Q: What does DD-PBE0 give for an H2O impurity (one molecule, intact or as two OH) in amorphous InGaZnO4 from a 3 K/ps quench (at a site beside a void where it rests at charge 0 as a whole molecule, with O bonded to Zn at 2.08 Å) (remark: a learned potential made the glass; not checked against measurements, and a related check on crystals missed; one site in one model)?
A: The energy difference ΔE (two hydroxyls minus intact molecule) is 0.28 eV.